We ran r2SCAN ΔSCF on r2SCAN+rVV10 geometries on a surface N atom (bonded to 2 H, and to N of the adsorbate; accepting an H bond from N; 0.7 Å above the adsorbate-free surface's top heavy atom) beside reacted NH (turned into H3N2 (with NH2 from the slab, on Si)) on β-Si3N4(0001) (6.0 NH2/nm², 6.0 NH/nm²) (coverage 0.67 per nm²) (remark: its lab check passed, but had no case like this; other products may be lower) and found that its core-level N 1s binding energy (from the vacuum level of the adsorbate-free surface, calibrated to one measured line) is 404.01 eV, its core-level N 1s binding-energy shift (relative to the substrate's own line) is 3.59 eV, its initial-state part of the N 1s shift (relative to the substrate's own line) is 2.35 eV and its final-state (screening) part of the N 1s shift (relative to the substrate's own line) is 1.24 eV.